K2CeF6 (P-62m): theory against experiment

Lattice constant a. Measurements give 6.52 Å (hexagonal). Calculations give 6.509 Å with PBEsol.

Lattice constant c. In the lab it is 3.71 Å (hexagonal). Calculations give 3.698 Å with PBEsol.